At the hybrid DFT (HSE06) level, NaSbSe2 in Cc shows a calculated direct gap E_g^dir of 1.31 eV. Experiment gives NaSbSe2 (Fm-3m) a band gap of 1.3 eV (298 K, approximate).